Calculated properties

Q: What does LAK on r²SCAN geometries give for an O atom (bonded to 4 In at 2.14 to 2.29 Å) in amorphous In-Ga-Zn oxide (In:Ga:Zn = 5:1:3) (defect-free, quenched sample 5) (remark: such values missed their lab check; a learned potential made the glass; the sign means little, as η is near 1)?
A: The quadrupole coupling C_Q of ¹⁷O is 3.54 MHz.

Task: estimate the ωB97M-V/SMD//B3LYP-D4 result for Si-Si scission by HF2⁻(aq) (Si model cluster: Si(OH)3-SiH2F) (3 extra explicit H2O, [etchant] = 1 M, associative pathway) (remark: this method missed its lab check).
Answer: electronic energy of the product complex relative to the separated reactants -190.7 kJ/mol

Q: What does HSE06 on r²SCAN geometries give for 4H-SiC (P63mc) with Se on 2.78% of the Si sites (1.3×10²¹ cm⁻³) (periodic array of neutral dopants, site beside 4 C (quasi-cubic), at the undoped r2SCAN lattice, site symmetry 3m, no spin-orbit coupling) (remark: not checked against measurements; another form is close in energy, and other methods may prefer it)?
A: The mean energy of the Se p level in the conduction band (above the valence band edge) is 4.02 eV, the bottom of the Se p level in the conduction band (above the valence band edge) is 3.74 eV, the top of the Se p level in the conduction band (above the valence band edge) is 4.17 eV, the filling of the Se p level in the conduction band is 0.0 % and the share on Se of the Se p level in the conduction band is 27 %.

Task: estimate the HSE06 result for a ruthenium substitutional on titanium in tetragonal strontium titanate (charge +2, spin 1, about C1 symmetry, nucleus: O with 1 Ru at 1.91 Å, 1 Ti at 2.09 Å and 3 Sr at 2.75 to 2.79 Å, 1.91 Å from the atom with the most spin) (remark: some of the distortion may be the host's own).
Answer: net p spin on the atom (in its PAW sphere) 0.137 electrons

Q: What does rev-vdW-DF2 on r²SCAN+rVV10 geometries give for the reaction Si-O + HCl → Si-Cl + H-O of one molecule with one Si-O bond in BSG oxide with a 4:15 B-to-Si atomic ratio (simulation cell Si30B8O72) (3-bond average, typical sites) (remark: the same calculation in r2SCAN+rVV10 missed its lab check on reaction energies; the glass is a bond-switching model)?
A: The reaction energy (from the free gas and the empty glass, negative if favourable) is 0.91 eV.

Task: estimate the r²SCAN+rVV10 result for the reaction Co* + Hacnac(g) → Co(acnac)* + H* (on O) (acnac = 4-iminopent-2-en-2-olate) at a top Co atom (originally bonded to 5 O) on clean CoO(100) slab (A = 1.42 nm² per surface cell) (remark: not checked against measurements; another spin state is close in energy).
Answer: reaction energy of the ligand's uptake -1.30 eV

Task: estimate the r²SCAN + one-dimensional multiphonon theory with HSE06 coupling result for interstitial oxygen in m-zirconia (overall spin moment 1 μB when the defect charge is -1, 0 μB when it is -2) (remark: one charge is never the lowest (negative U); such values missed their lab check badly, and real capture can be far faster).
Answer: direct multiphonon capture cross-section at 300 K (electron capture at charge -1) 1e-18 cm²

Q: What does DD-r²SCAN give for an oxygen substitutional on antimony in GaSb (gallium antimonide) (total magnetic moment 1 μB for q = 0 and 0 μB for q = -1, metastable configuration at q = -1) (remark: one charge is never the lowest (negative U); such barriers missed their lab check, and real ones can be far lower)?
A: The classical capture barrier from the configuration-coordinate curves (electron capture at charge 0) is 0.00 eV, the Marcus capture barrier (electron capture at charge 0) is 0.00 eV and the Marcus capture barrier (hole capture at charge -1) is 0.06 eV.

Task: estimate the LAK on r²SCAN geometries result for a Zn atom (bonded to 4 O; 3.86 Å from the defect) at interstitial H (charge -1; as H on metal; nearest metals Ga at 1.7 Å, Zn at 2.2 Å, In at 2.2 Å, Zn at 2.8 Å and In at 3.1 Å) in amorphous 1:1:2 indium-gallium-zinc oxide (remark: such values missed their lab check; a learned potential made the glass; usually not the lowest form at this charge).
Answer: quadrupole coupling C_Q of ⁶⁷Zn 26.4 MHz

Task: estimate the ωB97M-V/SMD//B3LYP-D4 with no outer waters result for the [Co(H2PO4)3(H2O)3]⁻ anion in water (octahedral, quartet, ligand bound by 3 phosphoryl O, protonated at phosphoryl O ×6; ligand, in any protonation state: phosphate).
Answer: lowest Wiberg bond order from Co to the ligand's phosphoryl O 0.15, highest Wiberg bond order from Co to the ligand's phosphoryl O 0.20 and Wiberg bond order from Co to water 0.15

Task: estimate the ωB97M-V/SMD//B3LYP-D4 result for the aqueous cleavage of the Si-O bond of SiF-O at a corner of the prism Si6O9, on the edge between its two triangles, whose other corners bear H (a cluster model of SiO2) by F⁻ (3 further explicit waters, etchant at 1 mol/L, associative path) (remark: this method missed its lab check).
Answer: electronic energy of the product complex relative to the separated reactants -82.0 kJ/mol

Task: estimate the LAK on r²SCAN geometries result for a Ga atom (bonded to 4 O; 3.56 Å from the defect) at an O vacancy (charge +2; the missing O was bonded to 1 In and 2 Ga; nearest metals Ga at 1.9 Å, In at 2.0 Å, Ga at 2.2 Å, In at 2.9 Å and Ga at 3.6 Å) in amorphous In-Ga-Zn oxide (In:Ga:Zn = 2:3:1) (remark: such values missed their lab check; a learned potential made the glass; includes a lasting rearrangement of the glass).
Answer: quadrupole coupling C_Q of ⁷¹Ga -15.4 MHz